r2SCAN meta-GGA predicts that hexagonal intermetallic LaHg₂ (space group P6/mmm) (-2% biaxial strain in the (0001) plane) has a minimum optical phonon frequency ω_min at the Γ point (imaginary modes negative) of 43.85 cm⁻¹.
DFT (PBE) gives tetragonal Cu₂PF (space group P4̄m2) a minimum optical phonon frequency ω_min at the Γ point (imaginary modes negative) of -36.67 cm⁻¹.